First-principles data

LC-ωPBE-D3(BJ)/SMD//B3LYP-D4 run on the aqueous cleavage of the Si-O bond of SiF3-OSi(CH3)3 (a cluster model of a silylated oxide or low-k film) by OH⁻, 3 further explicit waters, etchant at 1 mol/L, associative path (remark: this method missed its lab check; the change with temperature is unreliable) finished: log10 of the per-bond transition state theory rate in s⁻¹ at 80 °C in 1 M etchant = 1.8
r²SCAN-D4/SMD//B3LYP-D4 run on aqueous cleavage of the Sn-O bond of Sn(OH)3-OSn(OH)2CH3 (a cluster model of a tin-oxo resist) by H2O2 (keeping its O-O bond), microsolvated by 3 extra waters, 1 mol/L etchant, metal binds the entering ligand first (remark: this method missed its lab check; the change with temperature is unreliable; rough, as its top isn't a saddle; the metal has fewer neighbors than in many solids, so may react far more easily than its film; the metal may hold too few waters; ωB97M-V's barriers on metals are below measured ones; forms with a further bridge, which can be much lower, were left out) finished: log10 of the per-bond transition state theory rate in s⁻¹ at 80 °C in 1 M etchant = 6.5